[hybrid DFT (HSE06)] Ga₅As₃Se₃ [Cm], temperature: 300, grain: 20: HSE06 κph(300 K) along the crystallographic c axis from the Peierls–Boltzmann equation = 10.80 W/m-K